Calculated properties

Crystal, Space group, Case, Method, Remark, Result
ordered Hf0.5Ti0.5Nb4, Cmmm, +3% biaxial strain in the (010) plane, OFR2, doubtful, strain energy per atom 7.979 meV atom⁻¹
La2NiZnC, P4/mmm, -, DFT (PBEsol), -, lowest optical-branch frequency at the BZ center (negative for an imaginary mode) 15.99 cm-1
LiYRhSb, F-43m, -, vdW-DF, -, volume per atom 19.2 Å3/atom
D022 Pd3In, -, -, rev-vdW-DF2, -, density of states N(E) averaged over approximately EF ± 0.2 eV 0.443 states/eV per atom; Fermi velocity averaged over the Fermi surface 5.991 10⁵ m/s
LaY2In3, P4/mmm, -, DFT (r2SCAN), without LO-TO splitting, highest optical phonon frequency at Γ 148 cm-1
Ba4Mg3ZnAl2, Cm, -, DFT (r2SCAN), -, density of states N(E) averaged over approximately EF ± 0.4 eV 0.696 states/eV per atom; ω_max(Γ) of the simulation cell 275.9 cm-1; energy relative to the composition-weighted average of Ba2Zn2Al and Ba2Mg2Al in their Immm forms 12.60 meV atom⁻¹
Ti3Mo2Pt, P4/mmm, at 4 GPa, hybrid DFT (HSE06), -, lowest optical-branch frequency at the BZ center (negative for an imaginary mode) 60.48 cm-1
Sr2HfZrO6, Cm, -, DFT (r2SCAN), -, average electronic part of the relative permittivity 3.697; static refractive index n(0) averaged over directions 1.923